Task: estimate the PBEsol result for a sheet of SnSeS (remark: doubtful: the cell and its end members may not have kept one structure).
Answer: mixing enthalpy ΔH_mix with respect to SnSe2 and SnS2 in the same 2D structure 3.807 meV per atom